Within GGA-PBEsol, Ga2OTeI2 (Pmm2) is found to have a DOS within ~0.2 eV of EF of 0.145 states/eV per atom.
Within PET-MAD-S 1.6 (machine-learned potential), Ti2NbVSi4 (#47) is found to have a V/N of 14.3 Å3/atom.
Y2ScInN4 (#10) (ε_biax = -2.4% in the (001) plane, all other strains zero) was studied in GGA-PBEsol (remark: doubtful), where its average electronic part of the relative permittivity equals 10.38 and its n_avg (long-wavelength limit, mean over directions) equals 3.221.
Within GGA-PBEsol, In2AlN2As (Pm) is found to have a V/N of 16.9 Å3/atom.
Within rigid-ion Morse (force field), TiSiO4 (P2) is found to have a min. optical phonon freq. at Γ (imag. as negative) of 31.94 cm⁻¹.
In the lab, unstrained SiO2 (α-quartz, P3121) shows a band gap of 8.9 eV. Within GGA-PBE, beta-tridymite silica (#194) (shear strain of +1.5% between the [0001] and [1-100] directions) is found to have a calculated band gap Eg of 5.37 eV.
A 2D sheet of Pb2SSe (biaxial strain ε∥ = +1.5%) was studied in GGA-PBEsol, where its calculated band gap Eg equals 1.34 eV.
MgZn2O3 (#164) (ε_biax = +4.5% in the (0001) plane) was studied in GGA-PBE, where its V/N equals 10.6 Å3/atom.
Within PET-OMAD-S (machine-learned potential), InGa3Al4N8 (#8) (under uniaxial strain of +1.5% in the [001] direction) is found to have an E_strained − E_unstrained of 2.056 meV/atom and a uniaxial stress (tension positive) of 3.883 GPa.
Within GGA-PBEsol, In3AlP2As2 (Cm) (-1% biaxial strain in the (001) plane) is found to have a V/N of 25.1 Å3/atom.
ZnCdAl4O8 (#216) was studied in r²SCAN, where its electron effective mass equals 0.35 m_e.
Within DFT-LDA, In2PAs (#122) is found to have a formation enthalpy of -0.21 eV atom⁻¹.
Experiment gives GaP0.8As0.2 (alloy, F-43m) a band gap of 2.06 eV (polycrystal, indirect, photovoltaic and luminescence). Ga5P4As (#8) was studied in SCAN, where its calculated band gap Eg equals 1.75 eV.
Within GGA-PBEsol, HfGe2SiO8 (#65) (+3.6% axial strain along [010] at fixed cross-section) is found to have an average distance from each atom to its closest neighbor of 1.871 angstrom, a shortest Hf–X distance (X in the first shell) of 2.035 angstrom and a longest Hf bond length in the first coordination shell of 2.112 angstrom.
Cd2STe (#8) (ε_biax = +3% in the (010) plane) was studied in optB88-vdW, where its calculated band gap Eg equals 0.00 eV.
Measurements on unstrained MgTe (β, wurtzite, P63mc) find a band gap of 3.49 eV (direct). wurtzite MgTe (P63mc) (-4.5% biaxial strain in the (0001) plane, other dimensions held) was studied in GGA-PBEsol, where its calculated minimum vertical band gap equals 2.636 eV.
VO2 (vanadium dioxide) (#139) was studied in r²SCAN, where its DOS within ~0.4 eV of EF equals 0.305 states/eV per atom, its spin polarisation near the Fermi level equals 98.44 %, its C11 equals 81.23 GPa, its C12 equals 83.55 GPa, its C13 equals 82.32 GPa and its C33 equals 132.0 GPa.
Within PBE+D3, Ga3Al2N2Sb3 (#44) is found to have a compression modulus of 72 GPa.
Within GGA-PBE, Ta2Ni3P4 (Cmce) is found to have an a-axis length of 4.905 angstrom, a lattice parameter b of 14.70 angstrom and a lattice parameter c of 6.476 angstrom.
Within GGA-PBEsol, Ge2Sb2Te5 (GST) (#8) (ε_biax = +2.4% in the (100) plane) (remark: doubtful) is found to have an E_strained − E_unstrained of 9.770 meV/atom.
Within GFN1-xTB (tight binding), Ga4Al2PAs5 (#8) is found to have a Hill shear modulus of 30.19 GPa and a Young's modulus (Voigt–Reuss–Hill average) of 77.17 GPa.
In3Al2P3As2 (#8) (ε_biax = -0.75% in the (001) plane) was studied in GGA-PBEsol, where its a-axis length equals 13.49 angstrom, its lattice parameter b equals 4.057 angstrom, its lattice parameter c equals 10.05 angstrom, its density ρ equals 4.431 g/cm3, its average distance from each atom to its closest neighbor equals 2.437 angstrom and its shortest Al–X distance (X in the first shell) equals 2.355 angstrom.
Within MACE-MPA-0 (machine-learned potential), YCuOS (#25) (ε_biax = +1.6% in the (001) plane) (remark: without LO-TO splitting) is found to have a highest-frequency Γ mode without LO–TO splitting of 378 cm⁻¹.
Within HSE06@PBE, a 2D sheet of NaNbCl6 (sodium hexachloroniobate) (biaxial strain ε∥ = -1.5%) is found to have a calculated minimum vertical band gap of 3.980 eV.